Within r2SCAN with spin-orbit coupling, cubic K2PtBr6 is found to have a bandgap computed using r2SCAN with SOC of 1.30 eV.

K2AgBi in Cmcm was studied in r2SCAN with spin-orbit coupling, where its bandgap computed using r2SCAN with SOC equals 0.92 eV.

Sr4Bi2O in I4mm was studied in r2SCAN with spin-orbit coupling, where its bandgap computed using r2SCAN with SOC equals 0.76 eV.

Within r2SCAN with spin-orbit coupling, sulvanite Cu3NbTe4 is found to have a bandgap computed using r2SCAN with SOC of 1.00 eV.